A C_{N}-C_{B} pair in zinc-blende BN (charge +1, spin 1/2, about Cs symmetry, nucleus: B with 3 N at 1.55 to 1.59 Å and 1 C at 1.60 Å, 1.6 Å from the atom with the most spin, mean of 2 alike) was studied in DD-PBE0 on HSE06 geometries, where its isotropic component of the boron-11 hyperfine interaction equals -7.35 MHz, its dipolar hyperfine coupling T of ¹¹B (A∥ = a_iso + 2T) equals 2.85 MHz, its CQ(¹¹B) equals -0.91 MHz and its Voronoi atomic spin population ρ equals 0.012 electrons.